## Mn6ZnGaN2 [Fm-3m, cubic]
r2SCAN meta-GGA results
magnetic moment: 1.68 μB/atom

## NbSn2SSe5, ultrathin sheet, in-plane εxx = εyy = +2%
DFT (PBE) results
remark: doubtful
work function: 5.43 eV

## ordered Sn0.5Si0.5O2 [Pmn21, orthorhombic], ε_biax = +1.5% in the (100) plane
DFT-LDA results
volume: 10.0 Å³/atom

## ordered Ge0.5Si0.5C [P-6m2, hexagonal]
PBE+D3(BJ) results
volume: 14.5 Å³/atom